| Formula | Case | Functional | Remark | Shortest Ge–Ge bond [Å] | max. Ge-Ge bond distance [Å] | r(Ge_surf–S_ads) [Å] |
|---|---|---|---|---|---|---|
| clean Ge(100)-p(2×2) with buckled dimers | surface Ge atom (bonded to 3 Ge, and to S of the adsorbate; 0.5 Å below the adsorbate-free surface's top heavy atom) beside the adsorbed product of the step H2S → SH* + H* (H2S dissociates at a bond to H), coverage 0.78 per nm² | r2SCAN+rVV10 | the product may have lower forms | 2.46 | 2.51 | 2.25 |